First-principles data

Q: What does r²SCAN give for trigonal Li2ZrN2 [P-3m1]?
A: The shear modulus is 122 GPa and the Young's modulus is 285 GPa.

Q: What does r²SCAN give for LaIr2In7 [I4/mmm]?
A: The volume is 23.5 Å³/atom.

Task: estimate the r²SCAN result for orthorhombic Mn2ZnN [Cmcm].
Answer: bulk modulus 102 GPa

Task: estimate the r2SCAN+rVV10 result for NiGeSb [P21/c].
Answer: shear modulus 58 GPa and Young's modulus 148 GPa

Task: estimate the r2SCAN+U result for Fe2(SO4)3 [P21/c].
Answer: net magnetic moment 0.00 μB/atom

Task: estimate the HSE06+D3 result for a neutral S vacancy in Bi4GeS7 [P-3m1] (S-rich).
Answer: formation energy 1.63 eV

Task: estimate the r²SCAN result for DyCr4Al8 [I4/mmm].
Answer: volume 16.2 Å³/atom

Task: estimate the HSE06 result for orthorhombic CuHgInTe3 [C2221].
Answer: calculated band gap 0.64 eV